Computed values

CH₃CHCH₂ adsorbed on the Al(CH₃)-precovered (5.9 nm⁻²), Al/Rh-terminated RhAl(110) surface, A = 1.01 nm² by optB88-vdW//rev-vdW-DF2 (remark: the same calculation in rev-vdW-DF2 missed its lab check on clean surfaces) → E_ads (negative if bound) -0.28 eV
rutile SnO2 [P42/mnm], N on O's site, net spin 2 μB at charge +1 and 1 μB at charge 0 by HISS + one-dimensional multiphonon theory with HSE06 coupling (remark: one charge is never the lowest (negative U); other routes probably dominate; such values missed their lab check badly, and real capture can be far faster) → direct multiphonon electron capture cross-section at 300 K, charge state +1 1.3e-18 cm², direct nonradiative multiphonon hole capture cross section at T = 300 K, initial charge state 0 1.3e-17 cm²
interstitial-type O defect near the boundary of non-crystalline HfO₂ on non-crystalline InGa₃Zn₂O₈, a-HfO₂, 0.1 Å from interface 2, neighbours 1 Hf + 2 O at q = +2, 2 Hf + 1 In at q = -2 by r²SCAN (remark: one site in one model; a metastable level in HSE06; the same calculation in HSE06 missed its lab check) → (0/-1) charge transition level above the a-InGa₃Zn₂O₈ VBM 1.10 eV
dissociative step H₂* → 2 H* on the Ir(211) slab precovered to 2.2 MeCp nm⁻², A = 1.82 nm² by r²SCAN+rVV10//rev-vdW-DF2 (remark: not checked against measurements; it may split as it lands) → reaction energy relative to isolated adsorbed species, without coadsorbate interactions -1.24 eV
4H-SiC, Ga_Si-Ti_Si associate, 4H polytype, charge 0, spin 1/2, on the hexagonal site of Si and the quasi-cubic site of Si, about Cs symmetry, nucleus: Si with 4 C at 1.86 to 1.89 Å, 1.86 Å from the atom with the most spin, mean of 2 alike by HSE06 (remark: probably depends on the cell's size; the isotropic part lacks core polarization) → Fermi-contact hyperfine coupling a for silicon-29 11.6 MHz, b(²⁹Si) (A∥ = a + 2b) 0.17 MHz
diffusion of the interstitial O along the coincidence interface of tetragonal MoSi2(110) with Si-terminated 3C-SiC(111), near-coincidence 4:9 cell, rotated through 0.1°, SiC layer under -2% and -2.3% in-plane strain by r²SCAN (remark: this method missed its lab check; an idealized interface) → energy barrier to migration along [1̄11] 2.03 eV, Em (in-plane, ⊥ [1̄11]) 2.03 eV, lowest-direction migration energy relative to bulk 1.17 eV, migration barrier in the easiest direction minus the bulk's, plus the segregation energy -3.39 eV
single antimony atom on the (100) face of nickel by RPBE (remark: the same calculation in r2SCAN+rVV10 missed its lab check on barriers) → Ed (hopping, easiest direction) 0.729 eV, activation energy for adatom exchange with a surface atom 1.179 eV
amorphous In-Ga-Zn-O (In:Ga:Zn = 1:3:2), In atom (bonded to 6 O; 3.63 Å from the defect) at an O vacancy holding one H (charge +1; as H on metal; the missing O was bonded to 3 Ga; nearest metals Ga at 1.8 Å, Ga at 1.8 Å, Ga at 3.3 Å, Ga at 3.4 Å and Ga at 3.4 Å) by r²SCAN (remark: such values missed their lab check, which had only other elements; a learned potential made the glass) → C_Q(¹¹⁵In) -258 MHz, asymmetry ηQ of the quadrupole coupling tensor 0.28
OH-terminated amorphous SiO₂ (4.1 OH nm⁻²), band of the scissor of CH2 bonded to C and Si (one mode per cell) at the reacting site before the step O-H* + O-Si(nPr)Cl2* → (O)2Si(nPr)Cl* + HCl (earlier: Si(nPr)Cl3 binds at O-H and loses Cl as HCl), simulation cell of 1.5 nm² by PBEsol (remark: such values missed their lab check in r2SCAN+rVV10; one small patch, and a learned potential made the glass) → wave number (harmonic) 1358 1/cm
a-InGaZnO₄ at a low density of 4.75 g/cm³, O atom (bonded to 1 In and 2 Ga; 2.80 Å from the defect) at two interstitial H from a split H2 (charge 0; as one H on metal and a hydroxyl; the metals nearest to either H are Zn at 1.9 Å, In at 1.9 Å, Ga at 2.4 Å, In at 2.5 Å and Zn at 3.2 Å) by HSE06 on r²SCAN geometries (remark: such values missed their lab check; a learned potential made the glass) → C_Q (e²qQ/h) of ¹⁷O 5.17 MHz
(111)-oriented polar orthorhombic Hf₀.₅Zr₀.₅O₂ (space group Pca2_1) between short-circuited (0001)-oriented ruthenium electrodes, 6 cation planes thick, ordered alloy, hcp Ru strained to fit the film, abrupt single-domain model, polarization counted from cubic fluorite, with Zn in place of all the outermost cations and 1 O removed for each outermost cation at its top interface by LDA on r²SCAN+rVV10 geometries (remark: not checked against measurements; such voltages were far off in lab checks, mostly with the wrong sign) → built-in bias from the top-minus-bottom electron barrier difference at zero electric displacement 0.84 V
yttrium aluminum garnet (Y₃Al₅O₁₂), Br_O by r²SCAN with HSE06 band edges (remark: a further charge may be stable; a charge may not be stable; the carriers may be the host's own; this method missed its lab check) → highest stable charge state 5 e
MoN [Pnma], interstitial Li by r²SCAN → q_Bader(Li) 0.78 e, μ(Li) 0 Bohr magnetons, defect relaxation volume 6.6 Å3, minimum Li-N distance 1.74 Å, minimum Li-Mo distance 2.25 Å
tungstenite (WS₂) [P6₃/mmc], N_S, 2H polytype, at the measured lattice, charge 0, C3v symmetry, local vibrational mode: the 3rd highest of 3, mostly of atoms other than the defect's N, in a phonon gap by HSE06 (remark: its lab check passed, but had no case like this) → wave number within the harmonic approximation 200 1/cm
a shorted capacitor of wurtzite ZnO (0001) between Cu(111) electrodes, 8 cation planes thick, fcc Cu strained to fit the film, abrupt single-domain model by PBEsol on r²SCAN+rVV10 geometries (remark: not checked against measurements; sensitive to the k-mesh; a band edge is near the Fermi level in r2SCAN+rVV10, so carriers may spill into the film) → out-of-plane electric field in the film (negative when opposite to the polarization) 2.2 MV/cm
Si(100)-(2×1), with one H on each dimer atom, reaction Si-H* + TaCl5 → Si-Cl* + TaHCl4 (ligand's swap with surface hydrogen), 1.18 nm² cell by transition-state theory on HSE06-D3(BJ)//r²SCAN+rVV10 with a ωB97M-V cluster correction (remark: not checked against measurements) → log10 of the reaction rate per free site (s⁻¹) from the gas phase at 1 Torr and 100 °C -2.3, log10 of the reaction rate per free site (s⁻¹) from the gas phase at 1 Torr and 200 °C -1.8, log10 of the reaction rate per free site (s⁻¹) from the gas phase at 1 Torr and 300 °C -1.4, log10 of the reaction rate per free site (s⁻¹) from the gas phase at 1 Torr and 400 °C -1.1, decadic logarithm of the unimolecular rate constant (s⁻¹) for reaction of the adsorbed complex at 100 °C -1.9, decadic logarithm of the unimolecular rate constant (s⁻¹) for reaction of the adsorbed complex at 200 °C 1.1
otherwise clean Ge(001)-2×1, reaction I* + H* → HI(g) (recombinative desorption) at neighbouring atoms of two dimers in one row (Ge-I and Ge-H), 2.56 nm² cell by rev-vdW-DF2//r²SCAN+rVV10 (remark: r2SCAN+rVV10 missed its lab check on barriers; no saddle was found) → ΔE‡ 1.76 eV
wurtzite GaN [P6₃mc], Be_Ga-Mn_Ga associate, minimum-energy configuration at every charge state by HSE06 (remark: it may have changed its form; not checked against measurements) → ε(+1/0) − E_VBM at -2% biaxial (001) strain 0.924 eV
zincite (ZnO), Pd interstitial migration, path: the lowest for long-range travel within one plane, charge +1 by PBEsol (remark: not checked against measurements) → E_mig 0.55 eV
O-enriched TiN(001)/monoclinic ZrO₂(010)/TiN(001) heterostructure (O excess of 5.5 nm⁻²), O atom (bonded to 1 Mg at 2.06 Å and 3 Zr at 2.10 to 2.30 Å; bonded to the added Mg; 4.4 Å into the monoclinic ZrO2(010) from the electrode's outer plane) at Mg on Zr's site (3.2 Å into the monoclinic ZrO2(010) from the electrode's outer plane) in a stack by r²SCAN ΔSCF (remark: atoms' shifts narrowly missed their lab check; one small model of the interface; includes a wider rearrangement of the stack) → change in the same atom's O 1s binding energy on introducing the defect -0.19 eV
β-Ga₂O₃, Be_Ga-Mg_Ga associate, minimum-energy configuration at every charge state by DD-r²SCAN (remark: the pair may not be bound; not checked against measurements) → P_min (q = -2, EF at VBM), lowest principal value of the elastic dipole tensor Pij (P > 0 for expansion) -5.8 eV, second-largest principal value of the elastic dipole tensor Pij at q = -2 with the Fermi level at the valence band edge (positive sign for expansion) -4.1 eV, largest principal value of the elastic dipole tensor in charge state -2 with the Fermi level at the VBM (positive for lattice expansion) -2.3 eV
amorphous indium-gallium oxide (3:1 In:Ga), In atom (bonded to 4 O at 2.04 to 2.14 Å), pristine structure from quench run 6 by LAK on r²SCAN geometries (remark: such values missed their lab check, which had only other elements; a learned potential made the glass) → C_Q(¹¹⁵In) 341 MHz
amorphous In-Ga-Zn-O (In:Ga:Zn = 3:2:1), O atom (bonded to 2 In, 1 Ga and 1 Zn at 1.83 to 2.20 Å), pristine structure from quench run 4 by LAK on r²SCAN geometries (remark: such values missed their lab check; a learned potential made the glass) → C_Q (e²qQ/h) of ¹⁷O -2.61 MHz
Ga–O bond cleavage in Ga(OH)₂(H₂O)-OGa(OH)₂(H₂O) (a cluster model of Ga₂O₃) by H₂PO₄⁻ in aqueous solution, with 3 extra explicit water molecules and 1 M etchant, route where the new group first attaches to the metal by ωB97M-V/SMD//B3LYP-D4 (remark: this method missed its lab check; includes the metal's uptake of water; the metal may hold too few waters; forms with a further bridge, which can be much lower, were left out) → ΔE_elec of the product complex vs. separated reactants -116.5 kJ/mol
hexagonal La2O3 [P-3m1], Hf on La's site next to a vacancy of O, charge -3, spin 1, on the O site with 4 La at a mean 2.39 Å, about Cs symmetry, nucleus: La with 6 O at 2.40 to 3.03 Å, 3.69 Å from the atom with the most spin, mean of 2 alike by DD-PBE0 on HSE06 geometries (remark: the ground state is unsure) → ∫(ρ↑ − ρ↓) dV over the atom's Voronoi cell 0.331 electrons
clean alpha-Al₂O₃ (0001), band of the antisymmetric N-C stretch of CH3 bonded to N (the lower in wavenumber of 2 such; one mode per cell) at the reacting site after the step SiMe2(NMe2)2 → SiMe2(NMe2)* + NMe2*, simulation cell of 1.4 nm² by PBEsol (remark: other bonds also changed, which the equation doesn't show; the product may have lower forms) → bond length averaged over the stretching bonds 1.485 Å
gaseous dicobalt octacarbonyl (Co2(CO)8), C atom (bonded to O and Co; one of 6 alike), isolated molecule by HSE06 ΔSCF on r²SCAN+rVV10 geometries → C 1s CEBE (vs. vacuum, calibrated to one measured line) 294.22 eV, XPS chemical shift of C 1s vs. C bonded to 4 H in CH₄(g) 3.38 eV
hafnon (HfSiO₄), Mg_Si, optimal growth conditions for doping, Mg at -5.03 eV and Si at -7.1 eV on a chemical-potential scale where the pure elements are 0 by r²SCAN with HSE06 band edges + a polaron self-interaction correction (remark: not converged with the cell's size; not checked against measurements) → defect formation energy at the valence band maximum (q = -1) 6.54 eV
the reaction Rh(CH2CHCH2)(CO)* → Rh(CH2CHCH2)* + CO* on Si-terminated MnP-type RhSi(011) (axes b < a < c) precovered with 15.2 Si per nm², 1.58 nm² cell by r²SCAN+rVV10//rev-vdW-DF2 (remark: this method puts whole depositions too far uphill; the surface itself rearranges) → reaction energy relative to isolated adsorbed species, without coadsorbate interactions -0.16 eV
amorphous In-Ga-Zn-O (In:Ga:Zn = 10:1:1), O atom (bonded to 3 In and 1 Zn; 3.56 Å from the defect) at an O vacancy with one H 2.6 Å away (charge -1; as H on metal; the missing O was bonded to 3 In; the metals nearest to the vacant site are In at 1.9 Å, In at 2.2 Å, In at 2.3 Å, In at 2.9 Å and Zn at 3.2 Å) by r²SCAN (remark: not checked against measurements; a learned potential made the glass; it may ionize in a larger cell; metals trap two of the electrons, and in HSE06 such forms are almost never as stable as charge +1; without the cell's charged background, about 0.2 eV higher per unit of positive charge; with the core hole its sign may differ) → initial-state O 1s core-level binding energy shift relative to the O average in the defect-free film 0.12 eV, O 1s binding energy shift in the initial-state approximation, relative to the same atom without the defect -0.25 eV
the reaction Si2H6* → 2 SiH3* on Si-terminated IrSi(011) (axes b < a < c) precovered with 7.6 Si per nm², 1.57 nm² cell by r²SCAN+rVV10//rev-vdW-DF2 (remark: not checked against measurements) → reaction energy relative to isolated adsorbed species, without coadsorbate interactions -1.34 eV
clean Ru(0001), band of the Ru-O stretch of O bonded to C and Ru (2 modes per cell) at the reacting site after the step Cu(acac)2 → Cu(acac)* + acac*, simulation cell of 1.0 nm² by r²SCAN+rVV10 (remark: the product may have lower forms) → bond length averaged over the stretching bonds 2.083 Å, longitudinal interatomic force constant (Cartesian IFC) of the bond 7.9 eV/Å², fraction of the band's vibrational character from the assigned motion 38 %